InHf<sub>2</sub>N [P6<sub>3</sub>/mmc, No. 194] | GGA-PBEsol | formation enthalpy: -1.13 eV atom⁻¹
ZrO2 [Pca21], +0.5% biaxial strain in the (010) plane | r²SCAN | strain-induced change in total energy: 0.656 meV per atom | average in-plane normal stress (+ tensile, − compressive): 1.836 GPa
cubic CdS [F-43m, No. 216], uniaxial strain ∥ [111]: +1.6% | LDA | theoretical band gap: 0.91 eV [observed: unstrained CdS (sphalerite, F-43m): band gap = 2.4 eV]
Sc<sub>3</sub>Sb<sub>2</sub> [R-3m, No. 166] | PET-OMAD-S (machine-learned potential) | lowest zone-center optical phonon frequency (negative if imaginary): 59.63 cm^-1